DFT results

reaction [Ga(NH3)3(H2O)3]³⁺ ⇌ [Ga(NH3)3(OH)(H2O)2]²⁺ + H⁺ in aqueous solution; PBE0-D3(BJ)/SMD//B3LYP-D4 with no outer waters and a literature proton hydration energy (remark: the same calculation in ωB97M-V/SMD missed its lab check; the method's mean absolute error on like measurements is 4.1 log units); negative base-10 logarithm of the acid dissociation constant at 25 °C 0.6
Ag(NH3)(H2O)3+ = Ag(NH3)(OH) + 2 H2O + H+ (aqueous); r2SCAN-D4/SMD//B3LYP-D4 with no outer waters and a literature proton hydration energy (remark: the same calculation in ωB97M-V/SMD missed its lab check; the method's mean absolute error on like measurements is 4.0 log units); negative base-10 logarithm of the acid dissociation constant at 25 °C 7.6